First-principles data

Zr₅CoSb₃ (space group P6₃/mcm), (0001)-oriented surface, top layer half a layer of Zr₂Co, then Zr₃Sb₃ | r2SCAN | outer atoms move out from slab middle (Zr): -0.13 Å | outer atoms move out from slab middle (Co): -0.38 Å
BaSi₂O₂N₂ (space group Pbcn), vanadium-on-Si substitution | r2SCAN with HSE06 band edges | zero phonon line (hole capture at charge 0): 2.49 eV | relaxation energy (hole capture at charge 0): 1.05 eV | mean phonon energy (hole capture at charge 0): 86 meV | lower bound on the Huang Rhys factor (hole capture at charge 0): 12.3 | classical barrier to nonradiative capture (hole capture at charge 0): 0.49 eV | emission peak if radiative (hole capture at charge 0): 1.44 eV
Zr0.619Mo0.381S2 (space group P-3m1), random alloy | r2SCAN+rVV10 | volume: 21.2 Å³/atom
catamarcaite (Cu₆GeWS₈), (101̄0)-oriented surface, top layer half a layer of Cu₄S₄, then CuWS₂ | r2SCAN | surface energy: 0.43 J/m2
ScTiN₂ (space group P4/mmm), (001)-oriented surface, top layer ScN, then TiN | r2SCAN | work function: 1.97 eV
Mg₂Ge₃O₈ (space group C2/m), Li_Mg | r2SCAN with HSE06 band edges (remark: further charges may be stable) | emission width at 300 K (electron capture at charge 0): 0.74 eV
Y3CuGeS7 (space group P63), (10-10) surface, ending in half a plane of Cu over 2 S | r2SCAN | outer atoms move out from slab middle (Cu): -0.71 Å
MgB (space group R3̄m), (101̄1)-oriented surface, top layer half a layer of Mg, then Mg and, on the other side, top layer half a layer of Mg, then B | r2SCAN | mean surface energy: 1.60 J/m² | mean tensile surface stress averaged over directions: 0.7 N/m
Sn(IO₃)₄ (space group P1̄), F_O, site 2i at 0.27 0.14 0.55 | HSE06 | transition level above valence band (+1/-1): 2.66 eV | transition level below conduction band (+1/-1): 1.55 eV
AuGaS₂ (space group Cc), F_S, site 4a at 0.17 0.38 0.18 | r2SCAN with HSE06 band edges (remark: further charges may be stable) | transition level above valence band (+1/-1): 0.96 eV | transition level below conduction band (+1/-1): 1.19 eV | transition level above valence band (-1/-3): 1.98 eV | transition level below conduction band (-1/-3): 0.17 eV
Ba₃P₆O₆N₈ (space group P3̄), V_N, site 6g at 0.02 0.33 0.4 | r2SCAN with HSE06 band edges (remark: further charges may be stable) | unpaired electrons (charge +1): 0.00 | unpaired electrons (charge 0): 1 | unpaired electrons (charge -1): 0.00 | unpaired electrons (charge -2): 1 | unpaired electrons (charge -3): 0.00
alpha-SrCr₂O₄, (201)-oriented surface, top layer Sr (out of SrO₈), then 8 O (out of SrO₈) and Sr₂Cr₈, from the bulk band edges | HSE06 | ionization potential: 5.67 eV
chalcopyrite MgSiP₂ (space group I4̄2d), (001)-oriented surface, top layer half a layer of P, then MgSi, from the bulk band edges | r2SCAN | electron affinity: 4.25 eV
arsenopyrite-type RuSbTe (space group P21/c), (100) surface, ending in Te over Ru | r2SCAN | work function: 4.78 eV
Ga₂O₃, neutral V_O (on the site with bonds of Ga 1.84, Ga 1.84, Ga 1.94 Å), β-phase, neutral | RPA+ on r2SCAN's orbitals (remark: this method missed its lab check) | formation energy (against half a free O2 molecule): 4.57 eV
Sc₅SbSe₅ (space group C2/m) | r2SCAN | volume: 23.0 Å³/atom